First-principles data

* +1 charge state of ClV in 3C-SiC strained by (+2, 0, −2)%: ΔSCF r2SCAN E_ZPL 0.6394 eV